{"formula": "near-interface V_Si at SiO2/4H-SiC(11-20)", "case": "4H-SiC, 0.7 Å in from interface 1, bonding 3 C + 1 O", "xc": "hybrid DFT (HSE06)", "remark": "one site in one model; the defect moves or rebonds away from this site; this method missed its lab check", "isotropic C-13 hyperfine parameter of the atom with the largest spin population, charge +1 [MHz]": 111.1}